## PtMg₂Si [P6₃/mmc], Ni dopant on a Pt site, substituted fraction x = 1/8
PBE results
N(E) within ~0.4 eV of E_F: 0.221 states/eV per atom

## ordered WGe₀.₅Si₁.₅ [P2/m], Sb dopant on a Ge site, substituted fraction x = 1/4
WC results
N(E) within ~0.4 eV of E_F: 0.190 states/eV per atom

## cubic potassium hexafluorochromate(IV) [Fm3̄m]
revPBE results
remark: doubtful
N(E) within ~0.4 eV of E_F: 0.423 states/eV per atom
spin polarization near E_F: 100 %

## C15 Laves phase Pd₂Ba [Fd3̄m]
AM05 results
N(E) within ~0.4 eV of E_F: 0.295 states/eV per atom

## Co₃S₄ (cobalt(II,III) sulfide) [I4₁/amd], Fe dopant on a Co site (6-fold site), substituted fraction x = 1/12
PBEsol results
remark: doubtful
N(E) within ~0.4 eV of E_F: 0.654 states/eV per atom
spin polarization near E_F: -3.72 %

## WTaS₂Se₂ [P3m1], P dopant on a S site (next to 3 Ta), doped with 25% phosphorus
PBE+D3(BJ) results
N(E) within ~0.4 eV of E_F: 0.361 states/eV per atom

## ordered TiGe₀.₇₅Si₁.₂₅ [C2]
LDA results
N(E) within ~0.4 eV of E_F: 0.369 states/eV per atom

## ordered In₀.₂₅Al₀.₇₅As [I4/mmm], Si dopant on an Al site (site 2 of 2), substituted fraction x = 1/12
PBEsol results
N(E) within ~0.4 eV of E_F: 0.388 states/eV per atom